DFT results

VCl4 adsorbed on α-cristobalite SiO2(101) with 4.9 single silanols per nm², coverage 0.61 per nm², intact / RPBE-D3//r2SCAN+rVV10 (remark: the same calculation in r2SCAN+rVV10 missed its lab check) / ΔE_ads (negative means binding): -0.44 eV